DFT results

Within PET-OMat-S (machine-learned potential), Co2HfSi2(1 0 0) [I4/mmm, no. 139] (7.4 Å thick) is found to have a surface energy of 2.45 J/m2.
Within GGA-PBEsol, the (001) surface of TaNO [C2/m] (6.4 Å film) is found to have an electron affinity of 4.18 eV.
A neutral Ga vacancy (site 2 of 2) in Ga4Al2P3Sb3 [P-4m2] (24-atom cell, from the pure elements) was studied in PET-MAD-S 1.6 (machine-learned potential), where its defect formation energy equals 2.72 eV.
Ta2NbGe6 [C222] was studied in r2SCAN+SOC, where its density of states within about 0.2 eV of the Fermi level equals 0.366 states/eV per atom.
Within r²SCAN, vanadium incorporated on the niobium sublattice in NbSiAs [P4/nmm, no. 129] (1 of 8 replaced) is found to have a density of states within about 0.4 eV of the Fermi level of 0.231 states/eV per atom.
Within GGA-PBEsol, the (110) surface of CuZnO2 [Pmma] (3.9 Å film) is found to have a surface energy of 0.43 J/m2.
Within GGA-PBEsol, the neutral niobium vacancy (site 2 of 2) in TiNb2MoN4 [Pmm2, no. 25] (supercell size: 32 atoms, reference: pure elements) is found to have a defect formation energy of 1.99 eV.
Pt2Ni2SiGe3 [I4mm, no. 107] was studied in GGA-PBEsol (remark: doubtful: the average over energy may be far from the value at the Fermi level itself, and can even change the other way), where its density of states within about 0.4 eV of the Fermi level equals 0.271 states/eV per atom.